DFT results

We ran r2SCAN on lithium niobite (LiNbO2) (R3m) and found that its highest polar longitudinal frequency is 729 cm-1.
We ran r2SCAN on cesium tetrafluorobromate (CsBrF4) (Immm) and found that its highest polar longitudinal frequency is 567 cm-1.